DFT results

1. bixbyite Y2O3, substitutional Fe on the Y site (Fe(Y)), 0 charge state, spin-5/2, at the Y site with 6 O neighbors at an average distance of 2.28 Å, near-S6 symmetry: DD-PBE0 on HSE06 geometries combined contribution of all iron atoms to the net spin magnetisation 4.34 electrons, combined contribution of all oxygen atoms to the net spin magnetisation 0.64 electrons, combined contribution of all yttrium atoms to the net spin magnetisation 0.02 electrons
2. β-Ga2O3, complex of substitutional Fe on the Ga site and substitutional Li on the Ga site (Fe(Ga)–Li(Ga)), q = 0, S = 5/2, 4-fold and 6-fold coordinated Ga sites with mean O–Ga distances of 1.84 and 2.00 Å, approximate C1 symmetry: r2SCAN on HSE06 geometries combined contribution of all iron atoms to the net spin magnetisation 3.38 electrons, combined contribution of all gallium atoms to the net spin magnetisation 0.02 electrons, combined contribution of all lithium atoms to the net spin magnetisation 0.00 electrons, combined contribution of all oxygen atoms to the net spin magnetisation 1.60 electrons